Simulation summary

Ti2TlC MAX phase, substitutional Si impurity at the C site (Si_C), 1 in 8; SG4; mean density of states in a window of roughly ±0.4 eV centred on EF: 0.419 states/eV per atom
Zr4FeCo in I422, neutral missing Fe atom (v_Fe), 24-atom cell; DFT (PBEsol); mean density of states in a window of roughly ±0.4 eV centred on EF: 1.206 states/eV per atom